HSE06 on r2SCAN geometries run on amorphous Ga-Zn oxide (Ga:Zn = 1:5), metal atom (of those within 4 Å) whose 1s level changes most at interstitial H (charge +1) (remark: such values missed their lab check; a learned potential made the glass; some sites include a lasting rearrangement of the glass) finished: arithmetic mean of the unsigned ⁶⁷Zn quadrupole couplings C_Q (eQV_zz/h) at 22 such zinc sites = 25.6 MHz, lowest absolute value of C_Q(⁶⁷Zn) across 22 Zn-occupied sites = 13.0 MHz, greatest magnitude of C_Q = e²qQ/h for ⁶⁷Zn among 22 sites where the species is Zn = 50.4 MHz, site-to-site variation in the absolute ⁶⁷Zn quadrupole coupling constant C_Q (1σ, 22 zinc sites) = 9.1 MHz, mean absolute ⁷¹Ga quadrupolar coupling constant C_Q over 6 sites where that atom is Ga = 18.6 MHz, smallest absolute ⁷¹Ga NQCC (C_Q) across 6 sites where that atom is Ga = 14.7 MHz